Calculated properties

formula & symmetry & system & method & electron work function [eV] \\
\hline
cubic antiperovskite copper palladium nitride(110) surface & - & - & DFT (r2SCAN) & 4.67 \\
ThFeGe2(001) surface & P21/m, no. 11 & - & DFT (r2SCAN) & 4.47 \\
NiCuGe(10-12) surface & P63/mmc, no. 194 & spin-unpolarized & DFT (r2SCAN) & 4.82 \\
TiRu4Al5 & Cmmm & (100) surface & DFT (r2SCAN) & 3.34 \\